{"compound": "polar orthorhombic (Pca21) HfO2 with Ca on 6.25% of the cation sites and compensating vacancies on 3.12% of the O sites", "system": "(111) film at 0% biaxial strain, one quasi-random Hf30Ca2O62 cell, uniform polarization reversal through the tetragonal structure", "method": "HSE06 on r2SCAN+rVV10 geometries", "remark": "not checked against measurements; the tetragonal structure is distorted", "transition-state energy for polarization switching, relative to the initial polar state [meV per formula unit]": 50.4}
{"compound": "polar orthorhombic (Pca21) ZrO2 with Ti on 12.5% of the cation sites", "system": "(111) film at 0% biaxial strain, one quasi-random Zr28Ti4O64 cell, uniform polarization reversal through the tetragonal structure", "method": "HSE06 on r2SCAN+rVV10 geometries", "remark": "not checked against measurements", "transition-state energy for polarization switching, relative to the initial polar state [meV per formula unit]": 32.7}
{"compound": "polar orthorhombic (Pca21) HfO₂ with Y on 6.25% of the cation sites and compensating vacancies on 1.56% of the O sites", "system": "(001) film at +2% biaxial strain, one quasi-random Hf30Y2O63 cell, uniform polarization reversal through the tetragonal structure", "method": "HSE06 on r2SCAN+rVV10 geometries", "remark": "not checked against measurements; the tetragonal structure is no minimum here, so the path may pass by others", "transition-state energy for polarization switching, relative to the initial polar state [meV per formula unit]": 50.1}
{"compound": "w-ZnO:Cd with Cd at 8.33% of cation sites", "system": "(0001) film at -2% biaxial strain, one quasi-random Zn44Cd4O48 cell, uniform polarization reversal through the layered hexagonal structure", "method": "LDA", "remark": "not checked against measurements", "transition-state energy for polarization switching, relative to the initial polar state [meV per formula unit]": 348.6, "energy difference between the reversed and initial states at fixed dopant positions [meV per formula unit]": 0.0, "½ΔP on switching, c-axis component [μC/cm²]": 95.4}
{"compound": "polar orthorhombic (Pca21) ZrO2 with Mg on 6.25% of the cation sites and W on 6.25% of the cation sites", "system": "stress-free, one quasi-random Zr28Mg2W2O64 cell, lowest unconstrained path found for polarization reversal in 32 formula units", "method": "r²SCAN", "remark": "not checked against measurements", "transition-state energy for polarization switching, relative to the initial polar state [meV per formula unit]": 11.9}
{"compound": "polar Pca2₁ phase of Hf₀.₇₅Zr₀.₂₅O₂ with 3.12 cat.% Ge", "system": "stress-free, one quasi-random Hf23Zr8GeO64 cell, uniform polarization reversal through the tetragonal structure", "method": "GGA-PBEsol", "remark": "not checked against measurements", "transition-state energy for polarization switching, relative to the initial polar state [meV per formula unit]": 44.3, "energy difference between the reversed and initial states at fixed dopant positions [meV per formula unit]": -1.2, "½ΔP on switching, c-axis component [μC/cm²]": 50.4}
{"compound": "ferroelectric orthorhombic (Pca2_1) Hf₀.₅Zr₀.₅O₂ with 1.56% uncompensated oxygen vacancies (per O site)", "system": "(111) film at +2% biaxial strain, one quasi-random Hf16Zr16O63 cell, uniform polarization reversal with oxygen crossing the cation planes, through Pbcm", "method": "r2SCAN+rVV10", "remark": "not checked against measurements", "transition-state energy for polarization switching, relative to the initial polar state [meV per formula unit]": 157.7, "energy difference between the reversed and initial states at fixed dopant positions [meV per formula unit]": -3.1, "½ΔP on switching, c-axis component [μC/cm²]": 70.0, "OOP spontaneous polarization [μC/cm²]": 39.9}
{"compound": "Zn and Si co-doped wurtzite GaN (8.33% and 8.33% of cation sites, respectively)", "system": "(0001) film at +2% biaxial strain, one quasi-random Ga40Zn4Si4N48 cell, uniform polarization reversal through the layered hexagonal structure", "method": "GGA-PBEsol", "remark": "not checked against measurements", "transition-state energy for polarization switching, relative to the initial polar state [meV per formula unit]": 433.1, "energy difference between the reversed and initial states at fixed dopant positions [meV per formula unit]": 0.6, "½ΔP on switching, c-axis component [μC/cm²]": 127.9}
{"compound": "Na and Al co-doped wurtzite ZnO (25% and 25% of cation sites, respectively)", "system": "stress-free, one quasi-random Zn24Na12Al12O48 cell, lowest unconstrained path found for polarization reversal in 48 formula units", "method": "r²SCAN", "remark": "not checked against measurements", "transition-state energy for polarization switching, relative to the initial polar state [meV per formula unit]": 20.0}
{"compound": "polar orthorhombic (Pca21) Hf0.5Zr0.5O2 with Lu on 6.25% of the cation sites and compensating vacancies on 1.56% of the O sites", "system": "(111) film at -2% biaxial strain, one quasi-random Hf15Zr15Lu2O63 cell, uniform polarization reversal with oxygen crossing the cation planes, through Pbcm", "method": "r²SCAN", "remark": "not checked against measurements", "transition-state energy for polarization switching, relative to the initial polar state [meV per formula unit]": 151.0, "energy difference between the reversed and initial states at fixed dopant positions [meV per formula unit]": 9.5, "½ΔP on switching, c-axis component [μC/cm²]": 66.6}
{"compound": "Pca2₁ HfO₂:N (3.12% anion-site substitution, 1.56% of O sites vacant for charge compensation)", "system": "(111) film at 0% biaxial strain, Hf32O61N2 cell, uniform polarization reversal with the polar and spacer layers swapping roles", "method": "HSE06 on r2SCAN+rVV10 geometries", "remark": "not checked against measurements; another path to the same state is lower", "transition-state energy for polarization switching, relative to the initial polar state [meV per formula unit]": 81.7}
{"compound": "polar Pca2₁ phase of HfO₂ with 6.25 cat.% Sn", "system": "(111) film at 0% biaxial strain, one quasi-random Hf30Sn2O64 cell, uniform polarization reversal through the tetragonal structure", "method": "GGA-PBEsol", "remark": "not checked against measurements", "transition-state energy for polarization switching, relative to the initial polar state [meV per formula unit]": 75.8, "energy difference between the reversed and initial states at fixed dopant positions [meV per formula unit]": 0.6, "½ΔP on switching, c-axis component [μC/cm²]": 52.9}